Within MS2, a V(Mo)⁰ center in W2MoSi6 (tungsten molybdenum silicide) [C222] (supercell of 36 atoms) is found to have a calculated gap between filled and empty levels of 0.000 eV.
A Fe(Ga) center in ZB AsGa (1 out of 16) was studied in LDA (remark: doubtful: the moment doesn't fit the electron count, so bands are partly filled on this k-mesh), where its calculated gap between filled and empty levels equals 0.000 eV.
Within PBE, a Zn(In) center in ordered In0.25Ga0.75As [Amm2] (1 out of 4) is found to have a calculated gap between filled and empty levels of 0.000 eV.
Within PBEsol, a neutral S-on-In antisite (4-fold site) in In2CS [P3m1] (36-atom cell) is found to have a calculated gap between filled and empty levels of 0.000 eV.
Within optB86b-vdW, a Sn(S)⁰ center (site 2 of 5) in ordered ZrSnS3.5Se0.5 [Cm] (supercell of 24 atoms) is found to have a calculated gap between filled and empty levels of 0.000 eV.
Within HSE06@PBE, a Se(S)⁰ center (site 2 of 2) in S2Se3TeZn6 [P3m1] (supercell of 36 atoms) is found to have a calculated gap between filled and empty levels of 1.264 eV.
An Al(P)⁰ center in Al3AsNP [Imm2] (supercell of 30 atoms) was studied in HSE06, where its calculated gap between filled and empty levels equals 0.637 eV.
Within LDA, Ag substituting for Si (site 1 of 2) in GeSi3O8 [Cmmm] (1 in 6) is found to have a calculated gap between filled and empty levels of 0.000 eV.
A V(Se)⁰ center (site 3 of 4) in ordered W0.25Mo0.75SSe [P3m1] (supercell of 36 atoms) was studied in GFN1-xTB (tight binding) (remark: doubtful: it relaxed to a cell whose proportions differ from the given one's by over 8%), where its calculated gap between filled and empty levels equals 0.063 eV.
Cu substituting for Hg (next to 1 Se and 3 Te) in Hg2SeTe [R3m] (1 in 14) was studied in PBEsol, where its calculated gap between filled and empty levels equals 0.000 eV.
An As(S) center in CuIn2PS2 [I-4m2] (25% As-doped) was studied in PBE, where its calculated gap between filled and empty levels equals 0.000 eV.
A La(Hf) center in a sheet of ordered Hf0.5Ti0.5Se2 (1 out of 6) was studied in PBEsol, where its calculated gap between filled and empty levels equals 0.000 eV.
Within HSE06, a V(Hf)⁰ center in a sheet of HfS2 (hafnium sulfide) (supercell of 36 atoms) (remark: doubtful: the step to a band edge, which was taken from another method's bands, may not hold here) is found to have a calculated gap between filled and empty levels of 0.000 eV.
Within LDA, an In(Si) center in ZrBeSi (zirconium beryllium silicide) [P6_3/mmc] (1 out of 8) is found to have a calculated gap between filled and empty levels of 0.000 eV.
Cd2HgS2Se [P3m1] was studied in PBE, where its calculated gap between filled and empty levels equals 0.000 eV.
Within PBEsol, Sn substituting for As (site 5 of 5) in Ga3Al3PAs5 [P3m1] (20% Sn) is found to have a calculated gap between filled and empty levels of 0.000 eV.
In2AlGaAs3Sb [Pm] was studied in RPBE, where its calculated gap between filled and empty levels equals 0.015 eV.
ordered In0.25Ga0.75Te0.5Se0.5 [P3m1] was studied in PBE+D3(BJ), where its calculated gap between filled and empty levels equals 0.168 eV.
A V(Fe)⁰ center in NiFeSb (nickel iron antimonide) [R3m] (supercell of 24 atoms) was studied in PBEsol (remark: doubtful: the moment doesn't fit the electron count, so bands are partly filled on this k-mesh), where its calculated gap between filled and empty levels equals 0.000 eV.
A neutral P interstitial in Al4P3As [Pm] (32-atom cell) was studied in PBEsol, where its calculated gap between filled and empty levels equals 0.000 eV.
Within PBE, BiGe5Si6 [P1] (dopants on mutually distant sites) is found to have a calculated gap between filled and empty levels of 0.000 eV and a calculated widest gap near the Fermi level of 0.209 eV.
Within PBE, As5Nb8P2Se [P1] (dopants on mutually distant sites) is found to have a calculated gap between filled and empty levels of 0.000 eV.
Within PBE, In substituting for Pb in PbSnSe2 [R-3m] (1 in 7) is found to have a calculated gap between filled and empty levels of 0.000 eV.
A P(Si) center (next to 3 Ge and 1 Si) in ordered Si0.5Ge0.5 [P3m1] (1 out of 12) was studied in HSEsol, where its calculated gap between filled and empty levels equals 0.000 eV.
A Sb(P) center (site 2 of 2) in Al5As3GaNP2 [Cm] (1 out of 6) was studied in WC, where its calculated gap between filled and empty levels equals 0.019 eV.
Within r2SCAN0, As3Ga5N2 [Cm] is found to have a calculated gap between filled and empty levels of 0.000 eV.
ordered Cd0.2Zn0.8S0.8Te0.2 [R3m] was studied in PBE, where its calculated gap between filled and empty levels equals 0.000 eV.
A neutral Si vacancy (site 9 of 9) in GeSi3 [P3m1] (36-atom cell) was studied in PBEsol, where its calculated gap between filled and empty levels equals 0.000 eV.
A Cd(In) center in zinc-blende InN (1 out of 16) was studied in r2SCAN, where its calculated gap between filled and empty levels equals 0.000 eV.
A Sb(Bi) center (site 6 of 6) in ordered Ga0.5Al0.5Bi [P1] (1 out of 12) was studied in PBE+D3(BJ), where its calculated gap between filled and empty levels equals 0.000 eV.
A B(C) center (site 2 of 7) in C7Si6Sn [R3m] (4.76% B-doped) was studied in HSE06 (remark: doubtful: the moment doesn't fit the electron count, so bands are partly filled on this k-mesh), where its calculated gap between filled and empty levels equals 0.000 eV, its net spin moment of the cell equals 0.556 μB and its largest spin moment on one atom equals 0.105 μB.
chalcopyrite CuInSe2 was studied in LDA, where its calculated gap between filled and empty levels equals 0.018 eV.